Within MACE-MPA-0 (machine-learned potential), CoNi2Se4 in C2/m (-0.5% biaxial strain in the (010) plane) is found to have a total energy per atom referenced to zero strain of 0.343 meV/atom and a mean in-plane stress σ∥ (positive = tensile) of -0.664 GPa.
CrTi5MoN7 in R3m was studied in PBEsol, where its net magnetic moment μ equals 0.15 μB per atom.
Within HSE06, ZrAuAg in I4mm is found to have a volume per atom of 18.7 A^3/atom.
PtPdPb4 in P4/mmm was studied in LDA, where its calculated E_gap equals 0.00 eV.
TiNi4S4 in I-42m was studied in HSE06, where its heat of formation equals -0.55 eV per atom.
Within EAM (force field), CoNiAl2 in Pmma (+1% biaxial strain in the (010) plane) is found to have a total energy per atom referenced to zero strain of 1.878 meV/atom and a mean in-plane stress σ∥ (positive = tensile) of 2.680 GPa.
Ti3Br2Cl4 in P3m1 was studied in r2SCAN+D3(BJ), where its heat of formation equals -1.69 eV per atom.
La3Ir7Pd2 in R-3m was studied in PBEsol, where its heat of formation equals -0.54 eV per atom.
Within PBEsol, Ba4ZnO5 in I4 is found to have an electron band mass of 0.39 m_e.
Ba2BiSbO6 in Cm was studied in rSCAN (remark: doubtful: it includes the strain energy of another functional's geometry), where its heat of formation equals -2.18 eV per atom.
Within PBEsol, TlCrIO6 in C2 (spins parallel) is found to have a maximum atom-resolved spin moment of 1.810 μB.
Ta4SeS11 in Pm was studied in rev-vdW-DF2, where its volume per atom equals 18.9 A^3/atom.